Calculated properties

formula  space group  method  result
K2Co3S4  Fddd  r²SCAN  ⟨V_Bader⟩(K) 20.7 Å3; ⟨V_Bader⟩(Co) 13.4 Å3; ⟨V_Bader⟩(S) 25.7 Å3
HfZrZn17  R3m  r²SCAN  ⟨V_Bader⟩(Hf) 16.8 Å3; ⟨V_Bader⟩(Zr) 16.6 Å3; ⟨V_Bader⟩(Zn) 14.4 Å3
Ni9InAl2  P4/mmm  r²SCAN  ⟨V_Bader⟩(Ni) 12.7 Å3; ⟨V_Bader⟩(In) 13.8 Å3; ⟨V_Bader⟩(Al) 5.1 Å3
NaFe3Cl12  R3c  r²SCAN+U+rVV10  ⟨V_Bader⟩(Na) 9.3 Å3; ⟨V_Bader⟩(Fe) 10.9 Å3; ⟨V_Bader⟩(Cl) 32.3 Å3
La2YGaN  P4/mmm  r²SCAN  ⟨V_Bader⟩(La) 24.5 Å3; ⟨V_Bader⟩(Y) 19.0 Å3; ⟨V_Bader⟩(Ga) 39.8 Å3; ⟨V_Bader⟩(N) 15.0 Å3
MnPdRhS4  Imma  r²SCAN  ⟨V_Bader⟩(Mn) 9.4 Å3; ⟨V_Bader⟩(Pd) 19.7 Å3; ⟨V_Bader⟩(Rh) 13.9 Å3; ⟨V_Bader⟩(S) 19.7 Å3
Y2AgP2O  C2/m  r²SCAN  ⟨V_Bader⟩(Y) 14.2 Å3; ⟨V_Bader⟩(Ag) 19.2 Å3; ⟨V_Bader⟩(P) 25.3 Å3; ⟨V_Bader⟩(O) 13.8 Å3
K2SnCl4·H2O  Pnma  r²SCAN  ⟨V_Bader⟩(K) 21.4 Å3; ⟨V_Bader⟩(Sn) 24.8 Å3; ⟨V_Bader⟩(O) 20.1 Å3; ⟨V_Bader⟩(H) 2.5 Å3; ⟨V_Bader⟩(Cl) 33.8 Å3
La3AgSiSe7  P6_3  r²SCAN  ⟨V_Bader⟩(Ag) 19.5 Å3; ⟨V_Bader⟩(La) 22.0 Å3; ⟨V_Bader⟩(Si) 7.9 Å3; ⟨V_Bader⟩(Se) 31.5 Å3
Cs2Pb2TeS2  C2/m  r²SCAN+rVV10  ⟨V_Bader⟩(Cs) 39.2 Å3; ⟨V_Bader⟩(Pb) 32.4 Å3; ⟨V_Bader⟩(Te) 55.4 Å3; ⟨V_Bader⟩(S) 35.1 Å3
RhPd2  Immm  r²SCAN  ⟨V_Bader⟩(Rh) 14.7 Å3; ⟨V_Bader⟩(Pd) 14.7 Å3
NiRhIr2  C2/m  r²SCAN  ⟨V_Bader⟩(Ni) 10.1 Å3; ⟨V_Bader⟩(Rh) 13.5 Å3; ⟨V_Bader⟩(Ir) 14.9 Å3
CsPb2F7  Cmmm  r²SCAN  ⟨V_Bader⟩(Cs) 36.8 Å3; ⟨V_Bader⟩(Pb) 16.1 Å3; ⟨V_Bader⟩(F) 16.5 Å3
Pd2CuP  Pnma  r²SCAN  ⟨V_Bader⟩(Pd) 15.6 Å3; ⟨V_Bader⟩(Cu) 11.7 Å3; ⟨V_Bader⟩(P) 13.1 Å3
LaScSb2  R-3m  r²SCAN+rVV10  ⟨V_Bader⟩(La) 23.8 Å3; ⟨V_Bader⟩(Sc) 12.7 Å3; ⟨V_Bader⟩(Sb) 41.2 Å3
V6CrAl  Amm2  r²SCAN  ⟨V_Bader⟩(V) 12.8 Å3; ⟨V_Bader⟩(Cr) 14.7 Å3; ⟨V_Bader⟩(Al) 14.2 Å3
ScRuAs  P-62m  r²SCAN  ⟨V_Bader⟩(Sc) 10.4 Å3; ⟨V_Bader⟩(Ru) 18.7 Å3; ⟨V_Bader⟩(As) 19.4 Å3
TlCu(SeO4)(OH)  P21/m  r²SCAN+U  ⟨V_Bader⟩(Tl) 29.8 Å3; ⟨V_Bader⟩(Cu) 9.4 Å3; ⟨V_Bader⟩(H) 1.9 Å3; ⟨V_Bader⟩(Se) 8.2 Å3; ⟨V_Bader⟩(O) 14.8 Å3
C19H11Br2NO  P-1  r²SCAN+rVV10  ⟨V_Bader⟩(C) 10.3 Å3; ⟨V_Bader⟩(H) 6.7 Å3; ⟨V_Bader⟩(O) 18.1 Å3; ⟨V_Bader⟩(N) 11.7 Å3; ⟨V_Bader⟩(Br) 36.1 Å3
La2Nb2Ge2N  I4/mmm  r²SCAN  ⟨V_Bader⟩(La) 25.0 Å3; ⟨V_Bader⟩(Nb) 15.0 Å3; ⟨V_Bader⟩(Ge) 27.6 Å3; ⟨V_Bader⟩(N) 11.3 Å3
Pb6PoS5  C2/m  r²SCAN+rVV10  ⟨V_Bader⟩(Pb) 25.3 Å3; ⟨V_Bader⟩(Po) 39.4 Å3; ⟨V_Bader⟩(S) 28.7 Å3
Mg4Zn3  P6/mmm  r²SCAN  ⟨V_Bader⟩(Mg) 9.9 Å3; ⟨V_Bader⟩(Zn) 24.2 Å3
La2Ir  Cmc2_1  r²SCAN  ⟨V_Bader⟩(La) 26.8 Å3; ⟨V_Bader⟩(Ir) 34.3 Å3
CaCoAs2  P4/nmm  r²SCAN  ⟨V_Bader⟩(Ca) 13.4 Å3; ⟨V_Bader⟩(Co) 12.8 Å3; ⟨V_Bader⟩(As) 24.9 Å3
Ce2Sc2Si2C  I4/mmm  r²SCAN  ⟨V_Bader⟩(Ce) 23.7 Å3; ⟨V_Bader⟩(Sc) 10.8 Å3; ⟨V_Bader⟩(Si) 35.0 Å3; ⟨V_Bader⟩(C) 16.0 Å3
Ba6Te3Se2S  C2/m  r²SCAN+rVV10  ⟨V_Bader⟩(Ba) 29.1 Å3; ⟨V_Bader⟩(Te) 53.9 Å3; ⟨V_Bader⟩(Se) 44.6 Å3; ⟨V_Bader⟩(S) 40.8 Å3
PbNiPdO4  Imma  r²SCAN+U  ⟨V_Bader⟩(Pb) 21.8 Å3; ⟨V_Bader⟩(Ni) 9.9 Å3; ⟨V_Bader⟩(Pd) 11.6 Å3; ⟨V_Bader⟩(O) 11.9 Å3
La2Rh3ZnAs4  P-4m2  r²SCAN  ⟨V_Bader⟩(La) 21.2 Å3; ⟨V_Bader⟩(Rh) 18.9 Å3; ⟨V_Bader⟩(Zn) 13.9 Å3; ⟨V_Bader⟩(As) 19.1 Å3
MnCPH6Cl3  P1  r²SCAN+rVV10  ⟨V_Bader⟩(Mn) 11.0 Å3; ⟨V_Bader⟩(C) 13.4 Å3; ⟨V_Bader⟩(P) 8.3 Å3; ⟨V_Bader⟩(H) 7.5 Å3; ⟨V_Bader⟩(Cl) 30.4 Å3
Rb3TlOs2O8  P-3m1  r²SCAN  ⟨V_Bader⟩(Rb) 26.9 Å3; ⟨V_Bader⟩(Tl) 26.6 Å3; ⟨V_Bader⟩(Os) 14.5 Å3; ⟨V_Bader⟩(O) 18.3 Å3
CaMg8Zn4  I4/mmm  r²SCAN  ⟨V_Bader⟩(Ca) 16.3 Å3; ⟨V_Bader⟩(Mg) 10.5 Å3; ⟨V_Bader⟩(Zn) 39.0 Å3
CsPbVSe4  P2_1/m  r²SCAN+rVV10  ⟨V_Bader⟩(Cs) 39.0 Å3; ⟨V_Bader⟩(Pb) 25.2 Å3; ⟨V_Bader⟩(V) 10.6 Å3; ⟨V_Bader⟩(Se) 37.1 Å3